At the HSE level, CdGeMgTe4 (I-4, #82) shows a calculated E_gap of 1.51 eV.

According to r2SCAN+rVV10, BaSr7In4O12Cl4 (Cm) has a calculated E_gap of 2.85 eV.

At the HSE level, Ag2F2MoNb2O8 (Aem2, #39) shows a calculated E_gap of 2.62 eV.

According to r²SCAN, HfN11O7ScTi4Zn12 (Pc, #7) has a calculated E_gap of 2.13 eV.

At the HSE level, AgB3O5 (Pna21, #33) shows a calculated E_gap of 4.46 eV.

According to HSEsol, Mg8InTe6Se3 (P1) has a calculated E_gap of 1.40 eV.

According to HSE, HfN2Ti2 (Immm, #71) has a calculated E_gap of 0.00 eV.

According to r²SCAN, AgO4SrV (P21/c, #14) has a calculated E_gap of 2.97 eV.

According to HSE, Cl2MoN4Si2Zn (Pc, #7) has a calculated E_gap of 2.33 eV.

At the HSE level, BeF2 (C2/m, #12) shows a calculated E_gap of 10.54 eV.

At the HSE level, Na2IrN (Cmcm) shows a calculated E_gap of 0.28 eV.

According to HSE, AlO4Ta (P-421m, #113) has a calculated E_gap of 4.42 eV.

At the r²SCAN level, Ag2O8Te3 (P-1, #2) shows a calculated E_gap of 1.23 eV.

According to r2SCAN+rVV10, GdIn6GaSe20 (P21) has a calculated E_gap of 1.55 eV.

According to G0W0 with spin-orbit coupling, SrZnAsH (P4/nmm) has a calculated E_gap of 1.56 eV.

At the DD-r2SCANH level, Ca10O26P6 (P1, #1) shows a calculated E_gap of 6.81 eV.

According to HSE, In8PbSe20Zn6 (I-4, #82) has a calculated E_gap of 1.10 eV.

According to r²SCAN, AgCuTi2 (P4/nmm, #129) has a calculated E_gap of 0.00 eV.

At the HSE level, stibioclaudetite (SbAsO3) (P21/c) shows a calculated E_gap of 4.50 eV.

According to HSE, Br3ScTb (Pbam, #55) (remark: 4f levels left out) has a calculated E_gap of 1.13 eV.

According to HSE, EuAg12Cd5Sn5SiTe12Se12 (C2) has a calculated E_gap of 0.65 eV.

At the r2SCAN+rVV10 level, ordered Sn0.5Si0.5I4 (P213, #198) shows a calculated E_gap of 2.26 eV.

At the r2SCAN+rVV10 level, NiO3Se (Pnma, #62) shows a calculated E_gap of 2.55 eV.

At the r²SCAN level, Ag2Au3Sc5O10 (C2/m) shows a calculated E_gap of 2.28 eV.